At the r²SCAN level, tetragonal Cu2AuBe2 (I4/mmm) shows a magnetization M of 0.00 μB/atom. At the r²SCAN level, MgRhP (Pnma) shows a magnetization M of 0.00 μB/atom. According to HSE, cubic Mg6SnO8 (P4_332) has a magnetization M of 0.00 μB/atom. At the r²SCAN level, Gd2W4O15 (P21/c) (remark: the magnetic order is undecided) shows a magnetization M of 0.00 μB/atom. At the r²SCAN level, Ba3Ga3NbSi2O14 (P321) shows a magnetization M of 0.00 μB/atom. At the r2SCAN+rVV10 level, trigonal NaB3As (P-3m1) shows a magnetization M of 0.00 μB/atom. According to r²SCAN, KPb3SnV3O12 (P-3) has a magnetization M of 0.00 μB/atom. According to GGA-PBEsol, NaY2S3 (P-3m1) has a magnetization M of 0.00 μB/atom. At the r²SCAN level, alpha-NaAlO2 shows a magnetization M of 0.00 μB/atom. At the r²SCAN level, hexagonal ThIrIn (P-62m) shows a magnetization M of 0.00 μB/atom. At the r2SCANh level, triclinic Cd16InGe8Si8P31 (P1) shows a magnetization M of 0.00 μB/atom. According to r2SCAN+rVV10, double perovskite Ca3WO6 has a magnetization M of 0.00 μB/atom. At the r²SCAN level, monoclinic Na8HfGe4Se12 (P2) shows a magnetization M of 0.00 μB/atom. At the r²SCAN level, tetragonal Cu2GaO4 (I4_1/amd) shows a magnetization M of 0.43 μB/atom. At the r²SCAN level, hexagonal HfTi2PbC2 (P6_3/mmc) shows a magnetization M of 0.00 μB/atom. At the r²SCAN level, tetragonal ordered Mg0.8Cd0.2Te (I-4) shows a magnetization M of 0.00 μB/atom.